When LuCN2F (space group Cmcm, orthorhombic) is calculated with LDA, the m_e* is 0.50 mₑ.
When ZnPbSeTe (space group R3m, rhombohedral) is calculated with r2SCAN, the m_e* is 0.53 mₑ.
When YLi2RbCl6 (space group R-3, rhombohedral) (sheared by +3.6% between the [0001] and [1-100] axes) is calculated with r2SCAN, the E(ε) − E(0) is 0.654 meV/atom and the σ_shear is 0.199 GPa.
We ran MACE-MPA-0 (machine-learned potential) on CoNb2Ti (space group Imm2, orthorhombic) and found that its E_f is -0.05 eV per atom.